{"compound": "3C-SiC", "space_group": "F-43m", "system": "C self-interstitial (C(i)), 3C polytype, charge +1, spin 1/2, about D2 symmetry, nucleus: C with 4 Si at 1.84 to 1.90 Å, 2.79 Å from the atom with the most spin, mean of 4 alike", "method": "DFT-HSE06", "isotropic ¹³C hyperfine coupling a [MHz]": 20.4, "axial ¹³C hyperfine coupling b (A∥ = a + 2b) [MHz]": 3.47, "net spin on the atom (in its Voronoi cell) [electrons]": 0.034, "net s spin on the atom (in its PAW sphere) [electrons]": 0.003, "net p spin on the atom (in its PAW sphere) [electrons]": 0.017}